First-principles data

[r2SCAN] Co2Pt in I4/mmm: mean energy of a set of vacancies = 1.23 eV
[r2SCAN] monoclinic Sr3CuGa2(130) surface in C2/c: work function = 2.4 eV
[r2SCAN] monoclinic Mg16Cr7N24Se in Pm (remark: the magnetic order is undecided): net moment = 0.2 μB/atom
[the study of a defect in HSE06 (with r2SCAN's lattice and size correction)] orthorhombic Ba2AsO3N in Pnma, fluorine substitutional on oxygen: defect's acceptor level by HSE06, above the valence-band top = 2.15 eV, defect's deepest level by HSE06, from the nearer band edge = 2.15 eV, F's donor level below the conduction-band bottom, by HSE06 = 2.33 eV